Calculated properties

In experiments on ZnLi2GeS4 (α, orthorhombic), the density is 2.922 g/cm³ (X-ray density). Calculations on ZnLi2GeS4 (Pna21) with r2SCAN yield an E_above_hull of 0.0 meV/atom, a cohesive energy of the solid of 3.58 eV atom⁻¹ and a density of 2.90 g/cm³.